Q: What does DFT-r2SCAN give for Ni at the Σ9 symmetric tilt GB in fcc Rh with boundary plane (114) and tilt axis [1-10] (solute coverage 0.82 atoms/nm²) (remark: this method missed its lab check)?
A: The segregation energy at the most stable site, relative to the most stable site in bulk Rh (negative = bound) is -0.21 eV.